DFT results

## CaNi2Al (space group R-3m)
DFT-PBEsol results
density of states N(E) averaged over approximately E<sub>F</sub> ± 0.2 eV: 0.603 states/eV per atom
⟨v<sub>F</sub>⟩: 4.617 10⁵ m/s
shear modulus (VRH average): 35.69 GPa
E<sub>Hill</sub>: 91.61 GPa
second-order elastic constant C<sub>11</sub>: 173.1 GPa
second-order elastic constant C<sub>12</sub>: 71.22 GPa

## LaHg3Al (space group I4mm), -1% biaxial strain in the (001) plane
HSEsol results
density of states N(E) averaged over approximately E<sub>F</sub> ± 0.2 eV: 0.339 states/eV per atom

## Cu4SnTe4 (space group I-42m)
r2SCAN+SOC results
density of states N(E) averaged over approximately E<sub>F</sub> ± 0.2 eV: 0.352 states/eV per atom

## GaPd<sub>2</sub>Sc<sub>3</sub> (space group P4/mmm)
r2SCAN+rVV10 results
remark: doubtful: the average over energy may be far from the value at the Fermi level itself, and can even change the other way
density of states N(E) averaged over approximately E<sub>F</sub> ± 0.2 eV: 0.582 states/eV per atom

## RuMoW<sub>2</sub> (space group Fm-3m)
DFT (r2SCAN) results
density of states N(E) averaged over approximately E<sub>F</sub> ± 0.2 eV: 1.052 states/eV per atom
⟨v<sub>F</sub>⟩: 4.075 10⁵ m/s

## InTa<sub>3</sub> (space group Cmmm)
HSEsol+SOC results
density of states N(E) averaged over approximately E<sub>F</sub> ± 0.2 eV: 0.678 states/eV per atom
⟨v<sub>F</sub>⟩: 4.617 10⁵ m/s

## cubic Laves phase Cr<sub>2</sub>Nb
SG4 results
density of states N(E) averaged over approximately E<sub>F</sub> ± 0.2 eV: 1.153 states/eV per atom

## AuSr<sub>6</sub>N (space group C2/m)
MS-B86bl results
density of states N(E) averaged over approximately E<sub>F</sub> ± 0.2 eV: 0.720 states/eV per atom